| Compound | Theory | Shortest nearest-neighbour distance across the interface [Å] | Interface dipole (ID) [eV] |
|---|---|---|---|
| CoSi(111) [P213] on a MoTe2(0001) [P63/mmc] substrate | r²SCAN+rVV10 | 2.44 | 0.63 |